DFT results

## LuSc$_3$Mn$_4$Si$_4$ (#6)
r2SCAN meta-GGA results
net magnetic moment μ: 0.00 μ_B/atom

## CaNiSi2O6 (C2/c)
the RPA on the spins' coupling (on r2SCAN+U's orbitals) results
remark: too small to rank the orders
RPA energy difference ΔE = E(AFM) − E(FM): -1 meV per magnetic atom

## K$_2$NaAlO$_3$ (#2)
r2SCAN meta-GGA results
calculated smallest direct gap: 4.01 eV

## K$_4$OBr$_2$ (#139)
r2SCAN+rVV10 results
ΔE$_f$: -1.66 eV/atom

## iron monoaluminide (#123)
r2SCAN meta-GGA results
elastic shear modulus: 57 GPa
Young's modulus of elasticity: 146 GPa
experiment: FeAl (B2, Pm-3m): Young's modulus = 261 GPa

## Hf$_4$O (#64)
the RPA on formation and cohesion (on r2SCAN's orbitals) results
RPA cohesive energy: 6.70 eV/atom
formation energy E$_f$ at the RPA level: -1.14 eV/atom

## KNi3(PO4)(P2O7) (P21/c)
the RPA on the spins' coupling (on r2SCAN+U's orbitals) results
remark: too small to rank the orders
RPA energy difference ΔE = E(AFM) − E(FM): 0.0 meV per magnetic atom

## Y$_3$Ir (#62)
r2SCAN meta-GGA results
elastic shear modulus: 20 GPa
Young's modulus of elasticity: 55 GPa

## Ti$_6$Si$_2$B (#189)
r2SCAN meta-GGA results
bulk modulus B: 158 GPa

## Bi$_4$GeTe$_7$ (#164)
r2SCAN+rVV10 results
bulk modulus B: 32 GPa

## Ti$_3$Zn$_3$C (#227)
r2SCAN meta-GGA results
elastic shear modulus: 99 GPa
Young's modulus of elasticity: 240 GPa

## La$_2$Ru$_5$B$_4$ (#69)
r2SCAN meta-GGA results
net magnetic moment μ: 0.00 μ_B/atom